DFT results

1. monoclinic As2Se3 (P21/c), nitrogen at an interstitial site, chemical potentials referenced to the elemental phases: rev-vdW-DF2 with HSE06 band edges (remark: a lower state may be missing; not checked against measurements) formation energy (E_F = E_g/2) 1.79 eV, most stable charge state with the Fermi level at midgap -1 e
2. wurtzite InN (P63mc), tantalum on the indium site, chemical potentials referenced to the elemental phases: HSE06 (remark: an unsure finite-size correction; a hybrid suits this metal reservoir poorly; not checked against measurements) formation energy (E_F = E_g/2) -5.05 eV, most stable charge state with the Fermi level at midgap 2 e, formation energy in the +2 charge state with the Fermi level at the valence band maximum -5.73 eV
3. alpha-SnO (P4/nmm), vanadium (V, which isn't a vacancy) on Sn's site, with the pure elements as reservoirs: HSE06 (remark: an unsure finite-size correction; a hybrid suits this metal reservoir poorly; not checked against measurements) formation energy (E_F = E_g/2) -1.59 eV, most stable charge state with the Fermi level at midgap 0.00 e, formation energy in the 0 charge state with the Fermi level at the valence band maximum -1.59 eV
4. B4C (Cm), H on C's site, on the 2a site with 4 B neighbours at a mean 1.56 Å, with the pure elements as reservoirs: HSE06 (remark: not checked against measurements) formation energy (E_F = E_g/2) 1.84 eV, most stable charge state with the Fermi level at midgap -1 e, formation energy in the +1 charge state with the Fermi level at the valence band maximum 2.45 eV, formation energy in the 0 charge state with the Fermi level at the valence band maximum 2.81 eV, formation energy in the -1 charge state with the Fermi level at the valence band maximum 3.73 eV
5. rhombohedral Sb2Te3 (R-3m), Al on Sb's site, with the pure elements as reservoirs: HSE06 (remark: an unsure finite-size correction; not checked against measurements) formation energy (E_F = E_g/2) -0.78 eV, most stable charge state with the Fermi level at midgap 0.00 e, formation energy in the 0 charge state with the Fermi level at the valence band maximum -0.78 eV
6. monoclinic As2Te3, sodium on the arsenic site, Wyckoff position 4i, 3-fold coordinated by Te at 2.66 Å on average, Δμ_i = 0 for all elements (elemental references): r²SCAN+rVV10 with HSE06 band edges (remark: a lower state may be missing; not checked against measurements) formation energy (E_F = E_g/2) -1.14 eV, most stable charge state with the Fermi level at midgap -2 e
7. c-BAs, zinc at an interstitial site, chemical potentials referenced to the elemental phases: rev-vdW-DF2 with HSE06 band edges (remark: a lower state may be missing; not checked against measurements) formation energy (E_F = E_g/2) 5.72 eV, most stable charge state with the Fermi level at midgap 2 e
8. MgO (Fm-3m), boron on the magnesium site, chemical potentials referenced to the elemental phases: HSE06 (remark: not checked against measurements) formation energy (E_F = E_g/2) 3.33 eV, most stable charge state with the Fermi level at midgap 1 e, formation energy in the +1 charge state with the Fermi level at the valence band maximum 0.06 eV, formation energy in the 0 charge state with the Fermi level at the valence band maximum 5.76 eV, formation energy in the -1 charge state with the Fermi level at the valence band maximum 12.01 eV
9. ZnInGaO4 (R3m), interstitial Li, with the pure elements as reservoirs: rev-vdW-DF2 with HSE06 band edges (remark: a lower state may be missing; not checked against measurements) formation energy (E_F = E_g/2) -2.10 eV, most stable charge state with the Fermi level at midgap 1 e
10. ZrO2 (P42/nmc), interstitial Fe, in the growth that favours it most, with chemical potentials relative to the elements of 0 eV for Fe: r²SCAN with HSE06 band edges (remark: a lower state may be missing; not checked against measurements) formation energy (E_F = E_g/2) 2.04 eV
11. ScAl7N8 (Cm), silver on the scandium site, ordered structure, atoms exchanged with the bulk elements: HSE06 (remark: a hybrid suits this metal reservoir poorly; not checked against measurements) formation energy (E_F = E_g/2) 7.77 eV, most stable charge state with the Fermi level at midgap -2 e, formation energy in the +4 charge state with the Fermi level at the valence band maximum 6.94 eV, formation energy in the +1 charge state with the Fermi level at the valence band maximum 7.28 eV, formation energy in the 0 charge state with the Fermi level at the valence band maximum 8.58 eV, formation energy in the -1 charge state with the Fermi level at the valence band maximum 10.54 eV
12. wurtzite ZnO (P63mc), Br on O's site, with the pure elements as reservoirs: r²SCAN with HSE06 band edges (remark: not converged with the cell's size; not checked against measurements) formation energy (E_F = E_g/2) 1.73 eV, most stable charge state with the Fermi level at midgap 1 e